Calculations on Er2ZrNi2 (space group R-3) with DFT (r2SCAN) (remark: 4f moments left out) yield a total magnetic moment per atom of 0.0 μB/atom.